Calculated properties

With PBEsol, we obtain for the (001) surface of Zr2TaC3 in I4/mmm (20.6 Å film) a mean NN distance of 2.227 Å, an extent of the slab's atomic coordinates along the surface normal of 18.19 Å and a shortest interatomic distance d<sub>min</sub> of 2.177 Å.
With PBE, we obtain for the (11-20) surface of AgBiAsI in R3m (6.2 Å film) a mean NN distance of 2.757 Å, an extent of the slab's atomic coordinates along the surface normal of 4.905 Å and a shortest interatomic distance d<sub>min</sub> of 2.598 Å.